Simulation summary

When wurtzite-type GaN with gadolinium substituted on 25% of the cation sites (stress-free, Ga36Gd12N48 SQS supercell, one configuration) is calculated with r2SCAN+rVV10, the average Born effective charge of Ga perpendicular to the c axis is 2.71 e, the mean Born effective charge of gallium parallel to the c axis is 2.78 e, the average Born effective charge of Gd perpendicular to the c axis is 3.20 e, the mean Born effective charge of gadolinium parallel to the c axis is 3.50 e, the average Born effective charge of N perpendicular to the c axis is -2.84 e and the mean Born effective charge of nitrogen parallel to the c axis is -2.96 e.
When wurtzite GaN with Sr on 4.17% of the cation sites and Sn on 4.17% of the cation sites (stress-free, one quasi-random Ga44Sr2Sn2N48 cell) is calculated with r2SCAN+rVV10, the average Born effective charge of Ga perpendicular to the c axis is 2.65 e, the mean Born effective charge of gallium parallel to the c axis is 2.79 e, the average Born effective charge of Sr perpendicular to the c axis is 2.29 e, the mean Born effective charge of strontium parallel to the c axis is 2.39 e, the average Born effective charge of Sn perpendicular to the c axis is 3.27 e and the mean Born effective charge of tin parallel to the c axis is 3.50 e.
We ran r2SCAN+rVV10 on wurtzite GaN with Ca on 16.7% of the cation sites and Sn on 16.7% of the cation sites (stress-free, one quasi-random Ga32Ca8Sn8N48 cell) and found that its average Born effective charge of Ga perpendicular to the c axis is 2.70 e, its mean Born effective charge of gallium parallel to the c axis is 2.78 e, its average Born effective charge of Ca perpendicular to the c axis is 2.14 e, its mean Born effective charge of calcium parallel to the c axis is 2.24 e, its average Born effective charge of Sn perpendicular to the c axis is 3.26 e and its mean Born effective charge of tin parallel to the c axis is 3.45 e.
We ran r2SCAN+rVV10 on tetragonal (P42/nmc) ZrO2 with Ga on 6.25% of the cation sites and compensating vacancies on 1.56% of the O sites (clamped to the polar phase's (001) plane at 0% biaxial strain, in its own lowest orientation, one quasi-random Zr30Ga2O63 cell) and found that its mean BEC of Ga is 3.32 e, its mean BEC of Zr is 5.37 e and its mean BEC of O is -2.66 e.
We ran r2SCAN+rVV10 on Hf0.5Zr0.5O2 (polar orthorhombic Pca2₁) doped with Ga on 6.25% of the cation sublattice and charge-balanced by vacancies on 1.56% of O sites ((001)-oriented film at -2% biaxial strain, single Hf15Zr15Ga2O63 special quasirandom structure) and found that its mean BEC of Ga is 3.52 e, its mean BEC of Hf is 5.21 e, its mean BEC of Zr is 5.30 e and its mean BEC of O is -2.62 e.
We ran r2SCAN+rVV10 on wurtzite-type GaN with scandium substituted on 4.17% of the cation sites (stress-free, Ga46Sc2N48 SQS supercell, one configuration) and found that its average Born effective charge of Ga perpendicular to the c axis is 2.64 e, its mean Born effective charge of gallium parallel to the c axis is 2.77 e, its average Born effective charge of Sc perpendicular to the c axis is 2.98 e, its mean Born effective charge of scandium parallel to the c axis is 3.23 e, its average Born effective charge of N perpendicular to the c axis is -2.66 e and its mean Born effective charge of nitrogen parallel to the c axis is -2.79 e.
When Ca/Sn co-substituted wurtzite GaN with cation-site fractions of 25% Ca and 25% Sn (stress-free, Ga24Ca12Sn12N48 SQS supercell, one configuration) is calculated with r2SCAN+rVV10 (remark: the gap is narrow, which makes responses unsure), the average Born effective charge of Ga perpendicular to the c axis is 2.73 e, the mean Born effective charge of gallium parallel to the c axis is 2.81 e, the average Born effective charge of Ca perpendicular to the c axis is 2.12 e, the mean Born effective charge of calcium parallel to the c axis is 2.22 e, the average Born effective charge of Sn perpendicular to the c axis is 3.27 e and the mean Born effective charge of tin parallel to the c axis is 3.40 e.
We ran r2SCAN+rVV10 on wurtzite GaN with Sc on 33.3% of the cation sites ((0001) film at +3% biaxial strain, one quasi-random Ga32Sc16N48 cell) and found that its average Born effective charge of Ga perpendicular to the c axis is 2.76 e, its mean Born effective charge of gallium parallel to the c axis is 2.85 e, its average Born effective charge of Sc perpendicular to the c axis is 3.01 e, its mean Born effective charge of scandium parallel to the c axis is 3.46 e, its average Born effective charge of N perpendicular to the c axis is -2.84 e and its mean Born effective charge of nitrogen parallel to the c axis is -3.06 e.
We ran r2SCAN+rVV10 on monoclinic (P21/c) ZrO2 with Ga on 6.25% of the cation sites and Nb on 6.25% of the cation sites (stress-free, one quasi-random Zr28Ga2Nb2O64 cell) and found that its mean BEC of Ga is 3.69 e, its mean BEC of Zr is 5.31 e, its mean BEC of Nb is 6.33 e and its mean BEC of O is -2.64 e.
When monoclinic (P21/c) Hf0.5Zr0.5O2 with Ga on 12.5% of the cation sites and Nb on 12.5% of the cation sites (stress-free, one quasi-random Hf12Zr12Ga4Nb4O64 cell) is calculated with r2SCAN+rVV10, the mean BEC of Ga is 3.62 e, the mean BEC of Hf is 5.24 e, the mean BEC of Zr is 5.29 e, the mean BEC of Nb is 6.15 e and the mean BEC of O is -2.58 e.
We ran r2SCAN+rVV10 on P42/nmc tetragonal Hf0.5Zr0.5O2 containing 3.12% gallium and 3.12% tantalum on the metal sites (stress-free, Hf15Zr15GaTaO64 SQS supercell, one configuration) and found that its mean BEC of Ga is 3.32 e, its mean BEC of Hf is 5.30 e, its mean BEC of Zr is 5.39 e, its mean BEC of Ta is 6.28 e and its mean BEC of O is -2.65 e.
We ran r2SCAN+rVV10 on Zn/Si co-substituted wurtzite GaN with cation-site fractions of 8.33% Zn and 8.33% Si ((0001)-oriented film at 0% biaxial strain, single Ga40Zn4Si4N48 special quasirandom structure) and found that its average Born effective charge of Ga perpendicular to the c axis is 2.65 e, its mean Born effective charge of gallium parallel to the c axis is 2.78 e, its average Born effective charge of Zn perpendicular to the c axis is 1.86 e, its mean Born effective charge of zinc parallel to the c axis is 2.01 e, its average Born effective charge of Si perpendicular to the c axis is 3.16 e and its mean Born effective charge of silicon parallel to the c axis is 3.29 e.
When Zn/Ti co-substituted wurtzite GaN with cation-site fractions of 16.7% Zn and 16.7% Ti (stress-free, Ga32Zn8Ti8N48 SQS supercell, one configuration) is calculated with r2SCAN+rVV10, the average Born effective charge of Ga perpendicular to the c axis is 2.75 e, the mean Born effective charge of gallium parallel to the c axis is 2.87 e, the average Born effective charge of Zn perpendicular to the c axis is 1.92 e, the mean Born effective charge of zinc parallel to the c axis is 2.08 e, the average Born effective charge of Ti perpendicular to the c axis is 3.58 e and the mean Born effective charge of titanium parallel to the c axis is 3.92 e.
We ran r2SCAN+rVV10 on wurtzite GaN with B on 25% of the cation sites (stress-free, one quasi-random Ga36B12N48 cell) and found that its average Born effective charge of Ga perpendicular to the c axis is 2.61 e, its mean Born effective charge of gallium parallel to the c axis is 2.78 e, its average Born effective charge of B perpendicular to the c axis is 2.35 e, its mean Born effective charge of boron parallel to the c axis is 2.32 e, its average Born effective charge of N perpendicular to the c axis is -2.54 e and its mean Born effective charge of nitrogen parallel to the c axis is -2.66 e.
We ran r2SCAN+rVV10 on tetragonal P42/nmc ZrO2 with Ga substituting 6.25% of the cation sites and F substituting 3.12% of the anion sites (stress-free, Zr30Ga2O62F2 SQS supercell, one configuration) and found that its mean BEC of Ga is 3.38 e, its mean BEC of Zr is 5.36 e, its mean BEC of O is -2.65 e and its mean BEC of F is -1.63 e.
We ran r2SCAN+rVV10 on Mg/Mo co-substituted wurtzite GaN with cation-site fractions of 12.5% Mg and 4.17% Mo (stress-free, Ga40Mg6Mo2N48 SQS supercell, one configuration) and found that its average Born effective charge of Ga perpendicular to the c axis is 2.69 e, its mean Born effective charge of gallium parallel to the c axis is 2.80 e, its average Born effective charge of Mg perpendicular to the c axis is 1.88 e, its mean Born effective charge of magnesium parallel to the c axis is 2.11 e, its average Born effective charge of Mo perpendicular to the c axis is 3.36 e and its mean Born effective charge of molybdenum parallel to the c axis is 4.31 e.
We ran r2SCAN+rVV10 on wurtzite-type GaN with scandium substituted on 16.7% of the cation sites ((0001)-oriented film at -1% biaxial strain, single Ga40Sc8N48 special quasirandom structure) and found that its average Born effective charge of Ga perpendicular to the c axis is 2.65 e, its mean Born effective charge of gallium parallel to the c axis is 2.78 e, its average Born effective charge of Sc perpendicular to the c axis is 3.03 e, its mean Born effective charge of scandium parallel to the c axis is 3.24 e, its average Born effective charge of N perpendicular to the c axis is -2.72 e and its mean Born effective charge of nitrogen parallel to the c axis is -2.85 e.
We ran r2SCAN+rVV10 on wurtzite-type GaN with scandium substituted on 50% of the cation sites ((0001)-oriented film at +1% biaxial strain, single Ga24Sc24N48 special quasirandom structure) and found that its average Born effective charge of Ga perpendicular to the c axis is 2.78 e, its mean Born effective charge of gallium parallel to the c axis is 2.88 e, its average Born effective charge of Sc perpendicular to the c axis is 3.06 e, its mean Born effective charge of scandium parallel to the c axis is 3.39 e, its average Born effective charge of N perpendicular to the c axis is -2.92 e and its mean Born effective charge of nitrogen parallel to the c axis is -3.14 e.
We ran r2SCAN+rVV10 on polar orthorhombic (Pca21) ZrO2 with Ga on 12.5% of the cation sites and compensating vacancies on 3.12% of the O sites ((111) film at +2% biaxial strain, one quasi-random Zr28Ga4O62 cell) (remark: the polar phase is strongly distorted) and found that its mean BEC of Ga is 3.40 e, its mean BEC of Zr is 5.28 e and its mean BEC of O is -2.60 e.
We ran r2SCAN+rVV10 on GaN in the B4 (wurtzite) structure ((0001)-oriented film, +3% biaxial strain) and found that its average Born effective charge of Ga perpendicular to the c axis is 2.68 e, its mean Born effective charge of gallium parallel to the c axis is 2.78 e, its average Born effective charge of N perpendicular to the c axis is -2.68 e and its mean Born effective charge of nitrogen parallel to the c axis is -2.78 e.
When Mg/Zr co-substituted wurtzite GaN with cation-site fractions of 12.5% Mg and 12.5% Zr (stress-free, Ga36Mg6Zr6N48 SQS supercell, one configuration) is calculated with r2SCAN+rVV10, the average Born effective charge of Ga perpendicular to the c axis is 2.68 e, the mean Born effective charge of gallium parallel to the c axis is 2.81 e, the average Born effective charge of Zr perpendicular to the c axis is 3.79 e, the mean Born effective charge of zirconium parallel to the c axis is 4.26 e, the average Born effective charge of Mg perpendicular to the c axis is 1.87 e and the mean Born effective charge of magnesium parallel to the c axis is 2.05 e.
We ran r2SCAN+rVV10 on Hf-substituted wurtzite GaN (cation-site fraction 12.5%) with compensating cation vacancies (cation-site fraction 4.17%) (stress-free, Ga40Hf6N48 SQS supercell, one configuration) and found that its average Born effective charge of Ga perpendicular to the c axis is 2.68 e, its mean Born effective charge of gallium parallel to the c axis is 2.80 e, its average Born effective charge of Hf perpendicular to the c axis is 3.57 e, its mean Born effective charge of hafnium parallel to the c axis is 4.24 e, its average Born effective charge of N perpendicular to the c axis is -2.68 e and its mean Born effective charge of nitrogen parallel to the c axis is -2.87 e.
We ran r2SCAN+rVV10 on wurtzite-type GaN with lanthanum substituted on 8.33% of the cation sites ((0001)-oriented film at +1% biaxial strain, single Ga44La4N48 special quasirandom structure) and found that its average Born effective charge of Ga perpendicular to the c axis is 2.68 e, its mean Born effective charge of gallium parallel to the c axis is 2.79 e, its average Born effective charge of La perpendicular to the c axis is 3.87 e, its mean Born effective charge of lanthanum parallel to the c axis is 4.02 e, its average Born effective charge of N perpendicular to the c axis is -2.78 e and its mean Born effective charge of nitrogen parallel to the c axis is -2.89 e.
When Ca/Ta co-substituted wurtzite GaN with cation-site fractions of 4.17% Ca and 2.08% Ta (stress-free, Ga45Ca2TaN48 SQS supercell, one configuration) is calculated with r2SCAN+rVV10, the average Born effective charge of Ga perpendicular to the c axis is 2.66 e, the mean Born effective charge of gallium parallel to the c axis is 2.78 e, the average Born effective charge of Ca perpendicular to the c axis is 2.16 e, the mean Born effective charge of calcium parallel to the c axis is 2.28 e, the average Born effective charge of Ta perpendicular to the c axis is 3.64 e and the mean Born effective charge of tantalum parallel to the c axis is 4.32 e.